Computed values

| formula | case | functional | remark | atoms-in-molecules (AIM) net molecular charge [e] | bond length r of the molecule [Å] | displacement of the most displaced atom of the amorphous host [Å] | strain energy E_strain of the host glass [eV] |
|---|---|---|---|---|---|---|---|
| SiO2 (amorphous, ordinary density, from bond switching) | one CO molecule, at one cell's lowest site, centred 3 Å from the nearest atom of the undisturbed glass, closest contact C to O 2.97 Å, at rest | r2SCAN+rVV10 | the glass is a bond-switching model | 0.00 | 1.136 | 0.04 | 0.01 |